Relaxed structures from a DFT study of Al on Si's site at the C core of the basal 90° Shockley partial in SiC (P63mc)

They can include metastable forms and reference structures, such as a clean host or a free molecule. Learned potentials proposed many of the starting structures, and made any amorphous part.

The defect in the dipole's cell (AlC448Si447, charge -1), relaxed in r2SCAN:
896
Lattice="19.5304 -20.1947 -1.4829 17.7455 20.1947 1.5496 0 0 12.3107" pbc="T T T"
C 7.012 -2.98 -0.082
Si 5.337 -2.251 -0.102
C 19.104 -17.97 -0.036
Si 20.904 -17.346 -0.035
C 20.984 -15.451 -0.011
C 15.69 -15.425 -0.016
Si 17.464 -14.802 -0.009
Si 22.779 -14.828 -0.003
C 17.499 -12.908 0.013
C 22.815 -12.921 0.023
Si 15.736 -12.276 0.014
Si 21.043 -12.287 0.021
Si 26.39 -12.312 0.046
C 10.429 -10.418 0.024
C 15.736 -10.397 0.033
C 21.052 -10.391 0.04
Si 13.962 -9.778 0.033
Si 19.272 -9.76 0.041
Si 24.619 -9.746 0.049
C 8.648 -7.955 0.006
Si 10.42 -7.355 0.038
C 31.813 -5.315 0.027
Si 6.937 -4.851 -0.031
Si 28.179 -4.574 0.036
C 33.736 -2.811 -0.008
C 28.17 -2.6 0.001
Si 31.968 -2.149 -0.024
C 26.398 -10.392 0.052
C 13.94 -7.901 0.051
C 19.25 -7.864 0.06
C 24.615 -7.829 0.065
C 29.973 -7.821 0.051
Si 15.695 -7.258 0.06
Si 21.021 -7.23 0.066
Si 26.399 -7.176 0.066
C 10.411 -5.511 0.062
C 15.645 -5.378 0.084
C 20.968 -5.339 0.088
C 26.383 -5.254 0.081
Si 12.136 -4.813 0.084
Si 17.39 -4.727 0.09
Si 22.736 -4.692 0.095
C 12.082 -2.936 0.132
C 17.281 -2.837 0.113
C 22.621 -2.799 0.125
Si 15.482 -2.218 0.124
Si 20.792 -2.187 0.119
Si 26.225 -2.075 0.132
C 15.275 -0.334 0.141
C 20.579 -0.304 0.138
Si 18.77 0.322 0.128
Si 10.315 -2.394 0.152
Si 13.437 0.268 0.204
Si 24.047 0.369 0.196
C 25.842 -0.22 0.301
C 9.879 -0.601 0.395
C 8.315 -0.561 1.108
C 29.622 -0.194 1.302
C 4.436 -2.877 1.448
Si 7.895 -2.387 1.445
C 2.931 -0.318 1.411
Si 4.765 0.291 1.367
Si 31.412 0.386 1.423
C 4.94 2.184 1.431
Si 6.786 2.762 1.442
Si 18.246 -17.333 1.505
C 23.658 -15.471 1.532
C 18.329 -15.441 1.526
Si 14.834 -14.777 1.527
Si 20.112 -14.813 1.531
C 14.857 -12.895 1.549
Si 7.767 -7.35 1.538
C 7.779 -5.498 1.522
C 30.999 -2.758 1.529
Si 2.716 -2.213 1.451
Si 34.671 -2.185 1.524
Si 29.209 -2.05 1.499
C 34.88 -0.291 1.487
Si 36.685 0.333 1.499
C 31.587 2.274 1.497
Si 33.361 2.882 1.51
Si 28.167 3.02 1.525
C 6.822 4.677 1.496
C 28.179 4.867 1.54
Si 29.949 5.45 1.538
Si 10.43 10.441 1.543
C 15.8 12.311 1.53
C 21.1 12.282 1.534
Si 17.585 12.932 1.527
Si 22.872 12.887 1.536
Si 12.242 12.976 1.528
C 17.644 14.825 1.505
C 22.909 14.762 1.512
Si 14.1 15.486 1.502
Si 19.436 15.452 1.501
C 19.554 17.349 1.47
Si 17.812 17.996 1.47
C 20.151 -12.913 1.555
C 25.489 -12.943 1.577
Si 13.092 -12.272 1.55
Si 18.383 -12.283 1.555
Si 23.714 -12.295 1.567
C 13.088 -10.407 1.568
C 18.388 -10.394 1.575
C 23.725 -10.388 1.584
Si 11.313 -9.806 1.566
Si 16.613 -9.764 1.576
Si 21.942 -9.754 1.583
Si 27.291 -9.745 1.594
C 11.302 -7.947 1.577
C 16.588 -7.876 1.596
C 21.927 -7.85 1.602
C 27.296 -7.815 1.601
Si 13.052 -7.294 1.593
Si 18.35 -7.242 1.602
Si 23.706 -7.209 1.607
Si 29.08 -7.169 1.589
C 13.018 -5.423 1.62
C 18.295 -5.356 1.625
C 23.665 -5.309 1.628
C 29.093 -5.233 1.576
Si 9.542 -4.912 1.602
Si 14.752 -4.752 1.629
Si 20.052 -4.714 1.631
Si 30.925 -4.658 1.563
Si 25.445 -4.645 1.631
C 10.498 2.182 1.626
C 15.938 2.201 1.648
C 21.25 2.229 1.646
C 26.431 2.389 1.638
Si 12.284 2.777 1.638
Si 17.697 2.835 1.639
Si 22.986 2.876 1.645
C 12.245 4.69 1.601
C 17.615 4.726 1.61
C 22.922 4.759 1.61
Si 8.63 5.294 1.56
Si 14.02 5.336 1.602
Si 19.378 5.364 1.607
Si 24.663 5.43 1.596
C 8.635 7.229 1.555
C 13.995 7.247 1.578
C 19.34 7.257 1.583
C 24.643 7.299 1.578
C 29.954 7.319 1.558
Si 12.205 7.867 1.569
Si 17.558 7.879 1.578
Si 22.869 7.893 1.579
Si 28.18 7.921 1.562
C 12.207 9.783 1.55
C 17.551 9.771 1.557
C 22.856 9.764 1.563
Si 15.776 10.408 1.55
Si 21.089 10.396 1.556
Si 26.397 10.379 1.566
C 9.557 -3.088 1.668
C 14.66 -2.871 1.66
C 19.936 -2.821 1.655
C 25.351 -2.745 1.668
Si 12.876 -2.249 1.678
Si 18.125 -2.201 1.655
Si 23.486 -2.157 1.669
C 12.663 -0.403 1.749
C 17.926 -0.317 1.669
C 23.22 -0.279 1.721
Si 16.108 0.306 1.68
Si 21.418 0.337 1.682
Al 10.701 0.2 1.918
Si 26.624 0.544 1.883
Si 7.519 0.199 2.762
Si 28.833 0.548 2.805
C 5.621 -0.361 2.876
C 19.104 -17.97 3.042
Si 20.904 -17.346 3.042
Si 6.935 -4.854 3.045
C 7.009 -2.984 2.996
Si 5.336 -2.252 2.975
C 32.238 -0.262 2.976
Si 2.075 0.32 2.958
Si 34.037 0.349 3.021
C 7.69 2.105 2.974
C 2.242 2.213 2.982
C 34.206 2.239 3.047
C 29.009 2.394 3.041
Si 4.06 2.824 2.977
Si 30.768 2.943 3.043
Si 5.934 5.331 3.035
C 14.976 14.842 3.045
C 20.289 14.807 3.045
Si 22.072 15.423 3.042
Si 16.779 15.466 3.04
C 16.895 17.363 3.014
C 20.984 -15.451 3.067
C 15.689 -15.425 3.062
Si 17.464 -14.802 3.068
Si 22.778 -14.828 3.074
C 17.499 -12.908 3.09
C 22.815 -12.921 3.1
Si 15.736 -12.276 3.091
Si 21.042 -12.287 3.098
Si 26.389 -12.312 3.124
C 10.429 -10.418 3.101
C 15.736 -10.397 3.11
C 21.052 -10.391 3.118
C 26.398 -10.392 3.13
Si 13.962 -9.778 3.11
Si 19.272 -9.76 3.118
Si 24.619 -9.746 3.127
C 8.647 -7.955 3.083
C 13.94 -7.901 3.129
C 19.25 -7.864 3.138
C 24.615 -7.829 3.143
C 29.973 -7.821 3.129
Si 10.419 -7.355 3.115
Si 15.695 -7.258 3.138
Si 21.021 -7.23 3.144
Si 26.399 -7.176 3.144
C 10.409 -5.511 3.14
C 31.813 -5.315 3.104
Si 28.179 -4.574 3.114
C 33.736 -2.811 3.069
C 28.17 -2.6 3.078
Si 31.968 -2.149 3.054
Si 9.554 2.704 3.122
C 9.523 4.647 3.124
C 14.936 4.712 3.147
C 25.546 4.83 3.136
C 30.813 4.816 3.071
Si 11.32 5.301 3.129
Si 16.708 5.352 3.144
Si 22.03 5.38 3.145
Si 27.301 5.465 3.09
C 11.311 7.228 3.11
C 16.672 7.253 3.12
C 21.996 7.266 3.122
C 27.295 7.325 3.099
Si 9.53 7.869 3.095
Si 14.885 7.874 3.114
Si 20.219 7.882 3.118
Si 25.52 7.911 3.112
C 9.537 9.794 3.083
C 14.883 9.775 3.093
C 20.207 9.766 3.098
C 25.511 9.77 3.106
Si 13.105 10.419 3.086
Si 18.438 10.403 3.092
Si 23.738 10.385 3.099
C 13.127 12.332 3.069
C 18.458 12.299 3.07
C 23.739 12.257 3.08
Si 14.92 12.945 3.065
Si 20.235 12.918 3.068
C 15.645 -5.378 3.164
C 20.968 -5.339 3.166
C 26.383 -5.254 3.158
Si 12.132 -4.808 3.161
Si 17.39 -4.727 3.168
Si 22.736 -4.693 3.173
C 12.073 -2.925 3.208
C 17.28 -2.836 3.193
C 22.621 -2.799 3.203
Si 10.301 -2.386 3.245
Si 15.481 -2.217 3.2
Si 20.792 -2.187 3.197
Si 26.225 -2.075 3.21
C 15.275 -0.333 3.236
C 20.579 -0.304 3.217
Si 18.77 0.322 3.207
C 13.241 2.172 3.192
C 18.606 2.215 3.182
C 23.867 2.259 3.19
Si 15.011 2.815 3.18
Si 20.355 2.85 3.179
Si 25.57 2.969 3.175
C 20.276 4.737 3.151
Si 13.434 0.271 3.256
Si 24.047 0.369 3.273
C 25.842 -0.22 3.378
C 9.823 -0.591 3.604
C 8.279 -0.577 4.22
C 29.622 -0.194 4.379
Si 4.763 0.29 4.442
C 4.435 -2.878 4.527
Si 7.877 -2.404 4.534
Si 2.714 -2.214 4.528
C 2.93 -0.319 4.489
Si 31.412 0.386 4.501
C 4.939 2.183 4.508
Si 6.786 2.764 4.517
C 19.554 17.349 4.547
Si 17.812 17.996 4.547
C 18.006 19.892 4.52
Si 18.246 -17.333 4.583
C 23.657 -15.471 4.609
C 18.329 -15.441 4.604
Si 14.834 -14.777 4.605
Si 20.112 -14.813 4.609
C 14.857 -12.895 4.627
C 20.151 -12.913 4.632
Si 13.092 -12.272 4.628
Si 18.383 -12.283 4.633
Si 23.713 -12.295 4.645
C 13.088 -10.407 4.645
Si 11.313 -9.806 4.643
Si 7.765 -7.353 4.616
C 7.775 -5.502 4.601
Si 30.925 -4.658 4.64
C 30.999 -2.758 4.606
Si 34.671 -2.185 4.601
Si 29.209 -2.05 4.577
C 34.88 -0.291 4.565
Si 36.685 0.333 4.577
C 31.587 2.274 4.574
Si 33.361 2.882 4.588
Si 28.167 3.02 4.602
C 6.82 4.678 4.574
C 28.179 4.867 4.618
Si 8.627 5.294 4.639
Si 29.949 5.45 4.616
C 8.634 7.229 4.635
C 29.954 7.319 4.636
Si 12.204 7.866 4.646
Si 28.18 7.921 4.64
C 12.207 9.782 4.628
C 17.551 9.771 4.634
C 22.856 9.764 4.64
Si 10.43 10.441 4.621
Si 15.777 10.408 4.628
Si 21.089 10.396 4.634
Si 26.397 10.379 4.643
C 15.8 12.311 4.608
C 21.099 12.282 4.612
Si 17.585 12.932 4.605
Si 22.872 12.886 4.613
Si 12.242 12.976 4.606
C 17.644 14.825 4.583
C 22.907 14.761 4.589
Si 14.1 15.486 4.58
Si 19.436 15.452 4.578
C 25.488 -12.943 4.655
C 18.388 -10.394 4.653
C 23.725 -10.388 4.661
Si 16.613 -9.764 4.654
Si 21.942 -9.754 4.661
Si 27.291 -9.745 4.672
C 11.301 -7.947 4.654
C 16.588 -7.876 4.674
C 21.927 -7.85 4.68
C 27.296 -7.816 4.679
Si 13.051 -7.294 4.669
Si 18.35 -7.242 4.68
Si 23.706 -7.209 4.685
Si 29.08 -7.169 4.667
C 13.016 -5.422 4.695
C 18.295 -5.356 4.703
C 23.665 -5.31 4.705
C 29.093 -5.233 4.654
Si 9.538 -4.921 4.681
Si 14.748 -4.749 4.705
Si 20.052 -4.713 4.709
Si 25.445 -4.645 4.709
C 14.649 -2.858 4.737
C 19.935 -2.821 4.734
C 25.351 -2.745 4.746
Si 18.125 -2.2 4.733
Si 23.486 -2.157 4.747
C 17.928 -0.316 4.75
C 10.511 2.093 4.725
C 15.938 2.203 4.726
C 21.25 2.229 4.724
C 26.431 2.389 4.716
Si 12.302 2.766 4.719
Si 17.698 2.836 4.717
Si 22.986 2.876 4.723
C 12.237 4.676 4.679
C 17.615 4.727 4.688
C 22.922 4.76 4.688
Si 14.019 5.331 4.679
Si 19.378 5.364 4.685
Si 24.663 5.43 4.673
C 13.992 7.242 4.655
C 19.34 7.257 4.661
C 24.643 7.299 4.655
Si 17.558 7.879 4.656
Si 22.869 7.893 4.657
C 9.544 -3.102 4.751
Si 12.859 -2.254 4.753
C 12.575 -0.373 4.832
C 23.22 -0.279 4.799
Si 16.111 0.309 4.76
Si 21.419 0.338 4.76
Si 10.691 0.184 4.97
Si 26.624 0.544 4.96
Si 7.486 0.195 5.834
Si 28.833 0.548 5.883
C 5.611 -0.363 5.959
Si 2.074 0.32 6.036
C 7.684 2.102 6.05
C 19.103 -17.97 6.119
Si 20.903 -17.346 6.12
C 20.984 -15.451 6.144
C 15.69 -15.425 6.14
Si 17.464 -14.802 6.146
Si 6.932 -4.858 6.127
C 7 -2.991 6.083
C 33.736 -2.811 6.147
Si 5.329 -2.256 6.056
Si 31.968 -2.149 6.131
C 32.238 -0.262 6.054
Si 34.037 0.349 6.098
C 2.241 2.213 6.059
C 34.206 2.239 6.124
C 29.009 2.394 6.119
Si 4.059 2.824 6.054
Si 30.768 2.943 6.121
C 30.813 4.816 6.149
Si 5.932 5.332 6.112
C 13.127 12.331 6.147
C 18.457 12.299 6.147
Si 14.92 12.945 6.143
Si 20.234 12.918 6.146
C 14.976 14.842 6.122
C 20.288 14.806 6.123
Si 22.071 15.421 6.119
Si 16.779 15.466 6.118
C 16.895 17.363 6.091
Si 22.778 -14.828 6.152
C 17.499 -12.908 6.168
C 22.814 -12.921 6.178
Si 15.736 -12.276 6.169
Si 21.042 -12.287 6.176
Si 26.389 -12.314 6.201
C 10.429 -10.418 6.179
C 15.735 -10.397 6.188
C 21.052 -10.391 6.195
C 26.399 -10.394 6.207
Si 13.962 -9.778 6.188
Si 19.272 -9.76 6.196
Si 24.619 -9.747 6.205
C 8.647 -7.955 6.161
C 13.94 -7.9 6.206
C 19.25 -7.864 6.216
C 24.615 -7.829 6.22
C 29.973 -7.821 6.207
Si 10.42 -7.358 6.193
Si 15.694 -7.257 6.215
Si 21.021 -7.23 6.222
Si 26.399 -7.176 6.222
C 10.411 -5.513 6.218
C 15.643 -5.375 6.24
C 20.968 -5.339 6.243
C 26.383 -5.254 6.236
C 31.813 -5.315 6.182
Si 12.135 -4.814 6.238
Si 17.389 -4.726 6.245
Si 28.179 -4.574 6.191
C 28.17 -2.6 6.156
Si 9.547 2.691 6.214
C 9.526 4.631 6.196
C 14.935 4.711 6.225
C 20.276 4.737 6.228
C 25.546 4.83 6.213
Si 11.32 5.296 6.208
Si 16.708 5.352 6.222
Si 22.03 5.38 6.223
Si 27.301 5.465 6.168
C 11.31 7.224 6.187
C 16.671 7.252 6.198
C 21.996 7.266 6.199
C 27.295 7.324 6.177
Si 9.53 7.868 6.173
Si 14.884 7.872 6.191
Si 20.219 7.882 6.196
Si 25.52 7.911 6.19
C 9.537 9.794 6.161
C 14.882 9.774 6.17
C 20.207 9.766 6.176
C 25.511 9.77 6.184
Si 13.105 10.418 6.164
Si 18.438 10.403 6.17
Si 23.737 10.384 6.176
C 23.737 12.255 6.157
Si 22.736 -4.692 6.251
C 12.078 -2.931 6.285
C 17.276 -2.835 6.27
C 22.621 -2.799 6.281
Si 10.31 -2.403 6.309
Si 15.477 -2.217 6.277
Si 20.792 -2.187 6.275
Si 26.225 -2.075 6.287
C 15.256 -0.333 6.305
C 20.58 -0.303 6.295
Si 13.422 0.28 6.345
Si 18.771 0.323 6.285
C 13.245 2.173 6.275
C 18.606 2.215 6.26
C 23.868 2.259 6.268
Si 15.017 2.817 6.259
Si 20.356 2.85 6.257
Si 25.57 2.969 6.253
Si 24.048 0.369 6.351
C 25.843 -0.22 6.456
C 9.886 -0.571 6.624
C 8.298 -0.56 7.271
C 29.622 -0.194 7.457
Si 4.757 0.291 7.522
C 4.432 -2.878 7.607
Si 7.887 -2.394 7.603
Si 2.712 -2.214 7.607
C 2.927 -0.319 7.568
C 34.88 -0.291 7.642
Si 31.412 0.386 7.579
C 4.937 2.183 7.586
Si 6.782 2.765 7.595
C 19.553 17.349 7.625
Si 17.812 17.996 7.625
C 18.006 19.891 7.598
Si 18.246 -17.333 7.661
C 23.657 -15.47 7.687
C 18.329 -15.441 7.681
Si 14.834 -14.777 7.682
Si 20.112 -14.812 7.687
C 14.857 -12.895 7.704
C 20.151 -12.913 7.71
C 25.487 -12.943 7.732
Si 13.092 -12.272 7.706
Si 18.383 -12.283 7.711
Si 23.713 -12.295 7.723
C 13.088 -10.407 7.723
C 18.388 -10.394 7.73
C 23.725 -10.388 7.739
Si 11.313 -9.808 7.721
Si 16.612 -9.764 7.731
Si 21.942 -9.754 7.739
Si 27.291 -9.745 7.749
C 11.302 -7.949 7.732
Si 7.767 -7.352 7.695
Si 13.052 -7.296 7.747
Si 29.08 -7.169 7.745
C 7.779 -5.5 7.679
C 29.093 -5.233 7.732
Si 30.925 -4.658 7.718
C 30.999 -2.758 7.684
Si 34.67 -2.185 7.679
Si 29.209 -2.05 7.655
Si 36.685 0.333 7.654
C 31.587 2.274 7.652
Si 33.361 2.882 7.665
Si 28.167 3.02 7.68
C 6.82 4.678 7.65
C 28.179 4.867 7.695
Si 8.628 5.288 7.716
Si 29.949 5.45 7.693
C 8.636 7.224 7.71
C 13.992 7.241 7.733
C 19.34 7.257 7.738
C 24.643 7.299 7.733
C 29.954 7.319 7.714
Si 12.203 7.865 7.724
Si 17.558 7.879 7.733
Si 22.869 7.893 7.735
Si 28.18 7.92 7.717
C 12.207 9.781 7.705
C 17.551 9.771 7.712
C 22.856 9.764 7.718
Si 10.43 10.441 7.699
Si 15.776 10.408 7.706
Si 21.088 10.395 7.711
Si 26.397 10.379 7.721
C 15.8 12.311 7.685
C 21.098 12.281 7.69
Si 17.585 12.932 7.682
Si 22.871 12.885 7.691
Si 12.242 12.976 7.683
C 17.644 14.824 7.661
C 22.905 14.759 7.668
Si 14.1 15.486 7.658
Si 19.436 15.452 7.656
C 16.587 -7.875 7.751
C 21.928 -7.85 7.757
C 27.296 -7.816 7.757
Si 18.35 -7.242 7.757
Si 23.706 -7.209 7.762
C 13.017 -5.424 7.773
C 18.294 -5.355 7.78
C 23.665 -5.31 7.783
Si 9.542 -4.918 7.757
Si 14.749 -4.75 7.783
Si 20.052 -4.713 7.786
Si 25.445 -4.645 7.786
C 9.555 -3.09 7.822
C 14.65 -2.859 7.815
C 19.934 -2.821 7.81
C 25.352 -2.745 7.824
Si 12.862 -2.257 7.834
Si 18.123 -2.201 7.81
Si 23.487 -2.157 7.824
C 17.922 -0.316 7.824
Si 16.103 0.308 7.836
Si 21.42 0.338 7.837
C 10.51 2.088 7.805
C 15.938 2.203 7.804
C 21.25 2.229 7.801
C 26.431 2.389 7.793
Si 12.302 2.767 7.801
Si 17.699 2.836 7.795
Si 22.987 2.876 7.801
C 12.236 4.675 7.758
C 17.615 4.726 7.766
C 22.922 4.76 7.766
Si 14.019 5.33 7.758
Si 19.378 5.364 7.762
Si 24.664 5.43 7.751
C 12.578 -0.375 7.916
C 23.221 -0.279 7.876
Si 26.624 0.544 8.038
Si 10.702 0.185 8.055
Si 7.492 0.204 8.906
C 5.615 -0.361 9.033
Si 28.833 0.548 8.96
Si 5.333 -2.254 9.132
C 32.238 -0.262 9.131
Si 2.073 0.321 9.115
C 7.684 2.106 9.126
C 2.241 2.213 9.137
Si 4.058 2.825 9.133
C 19.103 -17.97 9.197
Si 20.903 -17.346 9.198
C 20.984 -15.451 9.222
C 15.69 -15.425 9.217
Si 17.464 -14.802 9.224
Si 22.778 -14.828 9.23
C 17.499 -12.908 9.245
Si 15.736 -12.276 9.247
C 8.648 -7.956 9.239
Si 6.935 -4.854 9.203
C 7.008 -2.983 9.154
C 33.736 -2.811 9.224
C 28.17 -2.6 9.234
Si 31.968 -2.149 9.209
Si 34.037 0.349 9.176
C 34.206 2.239 9.202
C 29.009 2.394 9.197
Si 30.768 2.943 9.199
C 30.813 4.816 9.227
Si 5.932 5.332 9.19
Si 27.301 5.465 9.246
Si 9.53 7.869 9.249
C 9.537 9.794 9.237
C 14.882 9.774 9.248
Si 13.105 10.418 9.241
Si 18.438 10.403 9.247
C 13.127 12.331 9.224
C 18.457 12.299 9.225
C 23.738 12.256 9.235
Si 14.92 12.945 9.22
Si 20.234 12.918 9.224
C 14.976 14.842 9.2
C 20.288 14.806 9.201
Si 22.07 15.421 9.198
Si 16.779 15.466 9.195
C 16.895 17.363 9.169
C 22.815 -12.921 9.256
Si 21.042 -12.287 9.254
Si 26.389 -12.312 9.278
C 10.429 -10.418 9.257
C 15.736 -10.397 9.265
C 21.052 -10.391 9.273
C 26.398 -10.392 9.285
Si 13.962 -9.778 9.266
Si 19.272 -9.76 9.273
Si 24.619 -9.746 9.282
C 13.94 -7.901 9.284
C 19.25 -7.864 9.293
C 24.615 -7.829 9.298
C 29.973 -7.821 9.284
Si 10.421 -7.358 9.27
Si 15.694 -7.257 9.293
Si 21.021 -7.23 9.299
Si 26.399 -7.176 9.299
C 10.413 -5.514 9.292
C 15.643 -5.375 9.317
C 20.968 -5.339 9.32
C 26.383 -5.254 9.314
C 31.813 -5.315 9.26
Si 12.137 -4.816 9.317
Si 17.39 -4.726 9.323
Si 22.736 -4.692 9.328
Si 28.179 -4.574 9.269
C 17.277 -2.835 9.347
C 18.607 2.215 9.337
C 23.868 2.259 9.346
Si 9.548 2.691 9.3
Si 15.016 2.816 9.338
Si 20.356 2.85 9.335
Si 25.57 2.969 9.33
C 9.527 4.631 9.273
C 14.935 4.711 9.303
C 20.276 4.737 9.306
C 25.546 4.83 9.291
Si 11.32 5.296 9.288
Si 16.708 5.352 9.3
Si 22.03 5.38 9.3
C 11.31 7.224 9.265
C 16.671 7.252 9.275
C 21.996 7.266 9.277
C 27.295 7.324 9.255
Si 14.884 7.872 9.269
Si 20.219 7.882 9.274
Si 25.52 7.911 9.268
C 20.207 9.766 9.254
C 25.511 9.77 9.261
Si 23.738 10.384 9.254
C 12.083 -2.934 9.363
C 22.621 -2.799 9.358
Si 10.317 -2.406 9.39
Si 15.478 -2.217 9.357
Si 20.792 -2.187 9.352
Si 26.225 -2.075 9.365
C 15.257 -0.333 9.383
C 20.58 -0.304 9.37
Si 13.422 0.277 9.434
Si 18.772 0.322 9.36
Si 24.048 0.369 9.429
C 13.245 2.172 9.353
C 25.843 -0.22 9.534
C 9.896 -0.57 9.682
C 8.305 -0.56 10.333
C 29.622 -0.194 10.535
C 2.929 -0.318 10.644
Si 4.762 0.292 10.601
Si 18.246 -17.333 10.739
C 4.436 -2.877 10.683
Si 7.896 -2.392 10.678
Si 2.714 -2.213 10.684
Si 29.209 -2.05 10.732
C 34.88 -0.291 10.72
Si 36.684 0.333 10.732
Si 31.412 0.386 10.656
C 4.938 2.185 10.663
C 31.587 2.274 10.73
Si 6.783 2.766 10.676
Si 33.361 2.882 10.743
C 6.82 4.68 10.727
C 17.644 14.824 10.738
C 22.907 14.761 10.745
Si 14.1 15.486 10.735
Si 19.436 15.452 10.734
C 19.552 17.349 10.704
Si 17.811 17.996 10.703
C 18.005 19.892 10.676
C 23.658 -15.47 10.765
C 18.329 -15.441 10.759
Si 14.834 -14.777 10.76
Si 20.112 -14.812 10.765
C 14.857 -12.895 10.782
C 20.151 -12.913 10.788
C 25.489 -12.943 10.81
Si 13.092 -12.272 10.783
Si 18.383 -12.283 10.788
Si 23.714 -12.295 10.8
C 13.088 -10.407 10.8
C 18.388 -10.394 10.808
C 23.725 -10.388 10.817
Si 11.313 -9.807 10.799
Si 16.613 -9.764 10.809
Si 21.942 -9.754 10.816
Si 27.291 -9.745 10.827
C 11.302 -7.948 10.81
C 16.588 -7.876 10.828
C 21.927 -7.85 10.835
C 27.296 -7.815 10.834
Si 7.767 -7.352 10.772
Si 13.052 -7.296 10.825
Si 18.35 -7.242 10.835
Si 23.706 -7.209 10.84
Si 29.08 -7.169 10.822
C 7.778 -5.5 10.755
C 29.093 -5.233 10.809
Si 9.543 -4.921 10.832
Si 30.925 -4.658 10.796
C 30.999 -2.758 10.762
Si 34.67 -2.185 10.757
Si 28.167 3.02 10.758
C 12.236 4.674 10.836
C 17.616 4.726 10.843
C 22.922 4.76 10.843
C 28.179 4.867 10.773
Si 8.627 5.296 10.792
Si 14.018 5.33 10.836
Si 19.378 5.364 10.84
Si 24.663 5.43 10.829
Si 29.949 5.45 10.771
C 8.634 7.23 10.785
C 13.992 7.242 10.811
C 19.34 7.257 10.816
C 24.643 7.299 10.811
C 29.955 7.319 10.791
Si 12.204 7.867 10.802
Si 17.558 7.879 10.811
Si 22.869 7.893 10.812
Si 28.18 7.92 10.795
C 12.207 9.782 10.783
C 17.551 9.771 10.79
C 22.856 9.764 10.796
Si 10.43 10.441 10.776
Si 15.776 10.408 10.783
Si 21.089 10.396 10.789
Si 26.397 10.378 10.799
C 15.8 12.311 10.763
C 21.099 12.282 10.767
Si 17.585 12.932 10.76
Si 22.872 12.886 10.769
Si 12.242 12.976 10.761
C 13.018 -5.426 10.852
C 18.295 -5.356 10.857
C 23.665 -5.309 10.86
Si 14.749 -4.75 10.862
Si 20.052 -4.713 10.864
Si 25.445 -4.645 10.864
C 9.558 -3.101 10.893
C 14.651 -2.86 10.893
C 19.936 -2.821 10.887
C 25.351 -2.745 10.901
Si 12.863 -2.256 10.917
Si 18.125 -2.201 10.887
Si 23.486 -2.157 10.902
C 17.928 -0.316 10.898
Si 16.112 0.308 10.912
Si 21.419 0.338 10.914
C 10.506 2.089 10.882
C 15.94 2.202 10.881
C 21.25 2.229 10.879
C 26.431 2.389 10.871
Si 12.3 2.763 10.882
Si 17.699 2.836 10.872
Si 22.986 2.876 10.878
C 12.578 -0.377 10.996
C 23.22 -0.279 10.954
Si 10.686 0.176 11.147
Si 26.624 0.544 11.116
Si 7.507 0.204 11.988
Si 28.833 0.548 12.038
C 5.619 -0.359 12.11
C 32.238 -0.262 12.209
Si 2.075 0.321 12.192
C 7.689 2.109 12.203
C 2.241 2.213 12.215
Si 4.06 2.825 12.211
C 16.895 17.363 12.247
Si 34.037 0.349 12.254
C 34.206 2.239 12.28
C 29.009 2.394 12.275
Si 30.768 2.943 12.277
C 9.523 4.651 12.341
C 30.813 4.816 12.304
Si 5.934 5.331 12.269
Si 27.301 5.465 12.323
C 11.311 7.229 12.342
C 27.295 7.324 12.333
Si 9.53 7.869 12.326
Si 14.885 7.874 12.347
Si 25.52 7.911 12.345
C 9.537 9.794 12.316
C 14.883 9.775 12.325
C 20.207 9.766 12.331
C 25.511 9.77 12.339
Si 13.105 10.419 12.319
Si 18.438 10.403 12.325
Si 23.738 10.384 12.332
C 13.127 12.332 12.302
C 18.458 12.299 12.303
C 23.738 12.256 12.313
Si 14.92 12.945 12.298
Si 20.235 12.918 12.302
C 14.976 14.842 12.278
C 20.289 14.807 12.278
Si 22.072 15.422 12.275
Si 16.779 15.466 12.273
C 13.245 2.171 12.43
C 18.606 2.215 12.415
C 23.867 2.259 12.424
Si 9.555 2.714 12.38
Si 15.013 2.815 12.415
Si 20.355 2.85 12.413
Si 25.57 2.969 12.408
C 14.937 4.712 12.38
C 20.276 4.737 12.384
C 25.546 4.83 12.369
Si 11.32 5.303 12.365
Si 16.708 5.352 12.377
Si 22.03 5.38 12.378
C 16.672 7.253 12.353
C 21.996 7.266 12.355
Si 20.219 7.882 12.352
C 18.006 19.892 13.753
